Simulation summary

Formula, Space group, System, Method, Remark, Result
ScGa3C3 (scandium gallium carbide), P63/mmc, -, PBE0, -, calculated widest gap near the Fermi level 1.762 eV; calculated gap between filled and empty levels 1.762 eV
SnSSe, P2/m, "freestanding sheet, 1 layer thick", PBE+D3(BJ), -, mean electron effective mass 0.34 electron masses
In2AlSb3, I-4m2, -, PET-OMAD-S (machine-learned potential), -, volume 33 Å³ per atom
CsKMnH6, F-43m, "(110) surface, 12.0 Å film", PBE, -, net magnetic moment 0.3 μB per atom
TiPtSi2 (titanium platinum silicide), Pmn21, "(100)-oriented surface, t_film = 8.0 Å", LDA, doubtful: it includes the strain energy of another functional's geometry, surface energy 1.5 J/m²
GaAlNP(11-20) slab, P3m1, t_film = 5.3 Å, PBEsol, -, ionization potential 5.4 eV
hexagonal Laves phase ScOs2(10-10) slab, -, t_film = 4.5 Å, PET-OMat-S (machine-learned potential), -, surface energy 2.4 J/m²
CrC (chromium carbide), Fm-3m, -, r²SCAN, -, density of states within about 0.4 eV of the Fermi level 0.426 states/eV per atom; spin polarisation near the Fermi level 65.69 %; largest spin moment on one atom 2.185 μB
Nb2WMoS8 (niobium tungsten molybdenum sulfide), Pmm2, -, r2SCAN+rVV10, doubtful: it includes the strain energy of another functional's geometry, formation energy -1.1 eV per atom
Bi2Se3 (bismuth selenide), Pnma, "(100)-oriented surface, t_film = 5.8 Å", HSE06@PBE, -, ionization potential 5.8 eV
GeAsSe, Pnna, "sheet, 2 layers", PBEsol+D3(BJ), -, electron affinity 3.8 eV
SnSTe, P3m1, "sheet, 4 layers", r2SCAN+D3(BJ), -, density of states within about 0.2 eV of the Fermi level 0.237 states/eV per atom
FePtNi2 intermetallic, Pmmm, "(110)-oriented surface, t_film = 4.1 Å", LDA, -, density of states within about 0.2 eV of the Fermi level 1.149 states/eV per atom; spin polarisation near the Fermi level -55.92 %; largest spin moment on one atom 2.828 μB
ordered Ga0.4Al0.6(010) slab, Immm, t_film = 4.1 Å, rSCAN, doubtful: it includes the strain energy of another functional's geometry, surface energy 0.8 J/m²
ordered Si0.5Sn0.5(10-10) slab, P63mc, 7.3-Å-thick slab passivated with hydrogen, PBE, -, electron affinity 3.6 eV
Cu2AlBSe4, I-4, -, PBE+D3(BJ), doubtful: it includes the strain energy of another functional's geometry, formation energy -0.3 eV per atom